Computed values

We ran r2SCAN on monoclinic Ce2IrAg in P2_1/m and found that its E_f is -0.5 eV atom⁻¹.
We ran r2SCAN on rhombohedral MgZn2AlN3 in R3m and found that its E_f is -0.7 eV atom⁻¹.
When monoclinic PaOI3 in C2/m is calculated with r²SCAN+rVV10, the E_f is -1.9 eV atom⁻¹.
We ran r2SCAN on orthorhombic Mn5Co2N in Cmmm and found that its E_f is -0.3 eV atom⁻¹.
When orthorhombic GaCrSiO5 in Pnma is calculated with r2SCAN, the E_f is -2.5 eV atom⁻¹.
We ran r2SCAN on orthorhombic BaBeH2F2 in Pnma and found that its E_f is -2.2 eV atom⁻¹.
We ran r²SCAN+rVV10 on monoclinic Be5Se7 in Cm (spin-paired calculation) and found that its E_f is -0.7 eV atom⁻¹.
When monoclinic LiBeAl3Si33C36 in Cm is calculated with r²SCANh, the E_f is -0.3 eV atom⁻¹.
We ran r2SCAN on monoclinic Sr2(AsO4)Cl in P2_1/c and found that its E_f is -2.5 eV atom⁻¹.
We ran r2SCAN on orthorhombic ThWCoSi2 in Cccm and found that its E_f is -0.5 eV atom⁻¹.
We ran r²SCAN+rVV10 on tetragonal Li2Pd5AlI4 in I4/mmm and found that its E_f is -0.7 eV atom⁻¹.
When tetragonal RuInGa2 in P4_2/mnm is calculated with r²SCAN+rVV10, the E_f is -0.3 eV atom⁻¹.
When orthorhombic K2TiS3 in Cmcm is calculated with r²SCAN+rVV10, the E_f is -1.6 eV atom⁻¹.
We ran r²SCAN+rVV10 on triclinic MoTe7S4O27F in P1 and found that its E_f is -1.3 eV atom⁻¹.
When rhombohedral Ba2Cd(PO4)2 in R-3m is calculated with r2SCAN, the E_f is -2.7 eV atom⁻¹.
We ran r2SCAN on trigonal Cu4Te in P-3 and found that its E_f is 0.0 eV atom⁻¹.
When La5Ni2Si3 in P21/m is calculated with r2SCAN, the E_f is -0.7 eV atom⁻¹.
We ran optB86b-vdW on GeS in R3m and found that its E_f is -0.3 eV atom⁻¹. As measured, GeS (orthorhombic, Pnma) has a formation enthalpy of -69 kJ/mol.
We ran r2SCAN on monoclinic La7Sc8ThO24 in Pm and found that its E_f is -3.8 eV atom⁻¹.
We ran HSE06+D3 on wurtzite CdSe in P6_3mc and found that its E_f is -0.7 eV atom⁻¹. Measurements on CdSe (P63mc) find a formation enthalpy of -143.1 kJ/mol (α, 298.15 K, selected value from second and third law evaluations, vapour pressure and EMF).
We ran r²SCAN+rVV10 on Cu2HgTeI2 in Cmc21 and found that its E_f is -0.2 eV atom⁻¹.
We ran r²SCAN+rVV10 on cubic Mg3CrN4 in P-43m and found that its E_f is -0.8 eV atom⁻¹.
We ran r2SCAN on monoclinic LiCuAlBS4 in Pc and found that its E_f is -0.9 eV atom⁻¹.
When rhombohedral ThAgAsO in R-3m is calculated with r2SCAN, the E_f is -1.9 eV atom⁻¹.